[HSE06 hybrid DFT] PtRu2Ta [I-4m2]: elastic tensor component C13 = 207.9 GPa, elastic tensor component C33 = 530.0 GPa, elastic tensor component C44 = 218.3 GPa, Poisson's ratio (Voigt–Reuss–Hill average) = 0.256, polycrystalline longitudinal sound velocity = 5.802 km s⁻¹, v_t (polycrystal) = 3.322 km s⁻¹
[DFT-LDA] Pb2TeBr2 [R-3m]: elastic tensor component C13 = 18.28 GPa, elastic tensor component C33 = 28.77 GPa, elastic tensor component C44 = 13.60 GPa, Poisson's ratio (Voigt–Reuss–Hill average) = 0.293
[DFT (PBEsol)] AlGa6N7 [I-4m2]: elastic tensor component C13 = 148.9 GPa, elastic tensor component C33 = 270.7 GPa, elastic tensor component C44 = 154.5 GPa, Poisson's ratio (Voigt–Reuss–Hill average) = 0.263, calculated Vickers hardness (empirical relation) = 16.20 GPa, polycrystalline longitudinal sound velocity = 7.624 km s⁻¹
[HSE06 hybrid DFT] SrRuZn [P-6m2]: elastic tensor component C13 = 39.43 GPa, elastic tensor component C33 = 56.65 GPa, elastic tensor component C44 = 31.79 GPa, Poisson's ratio (Voigt–Reuss–Hill average) = 0.303, polycrystalline longitudinal sound velocity = 3.900 km s⁻¹, v_t (polycrystal) = 2.073 km s⁻¹
[DFT (PBEsol)] Ba3OS2 [P-3m1]: elastic tensor component C13 = 37.94 GPa, elastic tensor component C33 = 83.22 GPa, elastic tensor component C44 = 34.68 GPa, Poisson's ratio (Voigt–Reuss–Hill average) = 0.306, polycrystalline longitudinal sound velocity = 4.120 km s⁻¹, v_t (polycrystal) = 2.177 km s⁻¹
[r2SCAN meta-GGA] silver(II) oxide (AgO) [P4_2/mmc]: elastic tensor component C13 = 119.0 GPa, elastic tensor component C33 = 224.6 GPa, elastic tensor component C44 = 3.28 GPa, Poisson's ratio (Voigt–Reuss–Hill average) = 0.468
[DFT (PBEsol)] HIrSSe [R3m]: elastic tensor component C13 = 20.41 GPa, elastic tensor component C33 = 53.90 GPa, elastic tensor component C44 = 3.38 GPa, Poisson's ratio (Voigt–Reuss–Hill average) = 0.342
[DFT (PBEsol)] Al3Ga3P2As4 [P3m1]: elastic tensor component C13 = 35.32 GPa, elastic tensor component C33 = 160.1 GPa, elastic tensor component C44 = 34.29 GPa, Poisson's ratio (Voigt–Reuss–Hill average) = 0.263, calculated Vickers hardness (empirical relation) = 6.418 GPa, polycrystalline longitudinal sound velocity = 5.661 km s⁻¹
[WC] TiGe2O6 [P-31m]: elastic tensor component C13 = 154.6 GPa, elastic tensor component C33 = 321.5 GPa, elastic tensor component C44 = 171.8 GPa, Poisson's ratio (Voigt–Reuss–Hill average) = 0.256, polycrystalline longitudinal sound velocity = 8.755 km s⁻¹, v_t (polycrystal) = 5.016 km s⁻¹
[DFT (PBEsol)] CuAgY [I4mm]: elastic tensor component C13 = 79.52 GPa, elastic tensor component C33 = 136.6 GPa, elastic tensor component C44 = 32.93 GPa, isotropically averaged Drude plasma energy = 4.707 eV, ħω_p,ab = 5.009 eV, ω_p ∥ c = 4.034 eV
[DFT (PBEsol)] Mn5Si [R32]: elastic tensor component C13 = 172.1 GPa, elastic tensor component C33 = 476.5 GPa, elastic tensor component C44 = 12.84 GPa, highest spin magnetic moment among all atomic sites = 0.297 μ_B, Poisson's ratio (Voigt–Reuss–Hill average) = 0.435
[rVV10] CaAgTeI [R-3m]: elastic tensor component C13 = 16.23 GPa, elastic tensor component C33 = 34.43 GPa, elastic tensor component C44 = 9.03 GPa, Poisson's ratio (Voigt–Reuss–Hill average) = 0.316